Calculated properties

Q: What does r²SCAN+rVV10 give for Ba9Bi2Te6(12-1) (#14) (remark: may be polar)?
A: The surface formation energy is 0.6 J/m².

Task: estimate the DFT (r2SCAN) result for V48Ga15BC15N(001) (#1).
Answer: surface formation energy 2.6 J/m²

Q: What does DFT (r2SCAN) give for LiThCu4(111) (#216)?
A: The surface formation energy is 1.3 J/m².

Task: estimate the DFT-PBEsol result for Ra4Nb6O13(001) (#139).
Answer: surface formation energy 0.3 J/m²

Task: estimate the r²SCAN+rVV10 result for MgSb2(101) (#71).
Answer: surface formation energy 0.4 J/m²

Q: What does RPBE give for the (510) surface of monoclinic CoGe (C2/m) (no spin)?
A: The surface formation energy is 1.3 J/m².

Q: What does DFT (r2SCAN) give for Nb6O(131) (#12)?
A: The surface formation energy is 2.2 J/m².

Q: What does r²SCAN+U+rVV10 give for the (010) surface of CuReO4 (Cmcm)?
A: The surface formation energy is 0.3 J/m².

Task: estimate the DFT (r2SCAN) result for Ba24AgN8F23(001) (#1).
Answer: surface formation energy 0.3 J/m²

Task: estimate the r²SCAN+U result for a (011) slab of manganese(II) phosphate (Mn3(PO4)2) (#14).
Answer: surface formation energy 0.5 J/m²

Q: What does DFT (r2SCAN) give for CdZn4O5(120) (#33)?
A: The surface formation energy is 1.1 J/m².

Q: What does r²SCAN+rVV10 give for Cs2ZrSnTe4(210) (#57) (remark: perhaps lowered by a distortion)?
A: The surface formation energy is 0.3 J/m².

Q: What does DFT (r2SCAN) give for the (112) surface of Cs2PdGeO4 (P42/m)?
A: The surface formation energy is 0.4 J/m².

Task: estimate the DFT (r2SCAN) result for the (01-11) surface of CoHfN2 (P3m1).
Answer: surface formation energy 1.6 J/m²

Q: What does r²SCAN+rVV10 give for Zn2GaS3I(001) (#62)?
A: The surface formation energy is 0.2 J/m².

Task: estimate the DFT (r2SCAN) result for LiAgAlBS4(101) (#82).
Answer: surface formation energy 0.4 J/m²